First-principles data

According to rev-vdW-DF2, the band of the Si-O stretch of O bonded to Ge and Si (mixed with the bend of OH bonded to Ge; Ge-O stretch of O bonded to Ge and Si; 2 modes per cell) at the reacting site before the step Ge-O-H* + Hf(NMe2)4 → Ge-O-Hf(NMe2)3* + HNMe2 (earlier: GeCl4 binds at O-H and loses Cl as HCl, then H2O replaces the grafted group's Cl with OH, releasing HCl (three times)) on α-cristobalite SiO2(101) surface with 4.9 single silanol groups per nm² (in-plane cell area of 1.6 nm²) (remark: such values missed their lab check in r2SCAN+rVV10) has an intensity-weighted band center in the harmonic approximation of 1096 cm-1.